DFT results

Formula & Symmetry & Case & Method & Remark & E$_{form}$ [eV] \\
\hline
Mg2Zn3O5 & Imm2 & neutral O vacancy (site 2 of 3), 30-atom cell, from the pure elements & GGA-PBEsol & - & 4.82 \\
Ru4PdNi3Si4 & Pm & neutral Si vacancy (next to 6 Ni, 1 Pd and 2 Ru), 24-atom cell, from the pure elements & SevenNet-0 (machine-learned potential) & - & 2.85 \\
CuO (cupric oxide) & P4$_{2}$/mmc & neutral vacant copper site, 32-atom cell, O-rich & MACE-MPA-0 (machine-learned potential) & - & -0.15 \\
ScZnInO$_{4}$ & R3m & neutral antisite scandium on the indium sublattice, 28-atom cell, from the pure elements & GGA-PBE & - & -4.48 \\
ordered BiSbSe$_{0.5}$Te$_{2.5}$ & Cm & neutral vacant antimony site (next to 3 Se and 3 Te), 30-atom cell, from the pure elements & PET-OMat-S+D3(BJ) (machine-learned potential) & - & 1.47 \\
ordered GaAs$_{0.5}$Sb$_{0.5}$ & P3m1 & neutral arsenic self-interstitial, 36-atom cell, from the pure elements & GGA-PBE & doubtful: it includes the strain energy of another functional's geometry & 2.45 \\
ordered SiAs$_{0.5}$P$_{0.5}$ & - & neutral antisite phosphorus on the arsenic sublattice (site 2 of 3) in a sheet, 36-atom cell, from the pure elements & GGA-PBE & - & -0.19 \\
ordered W$_{0.5}$Mo$_{0.5}$S$_{2}$ & P$\bar{6}$m2 & neutral vacant sulfur site (next to 3 Mo), under +2.25% of biaxial strain in the (0001) plane, 24-atom cell, from the pure elements & MACE-MPA-0+D3(BJ) (machine-learned potential) & - & 3.13 \\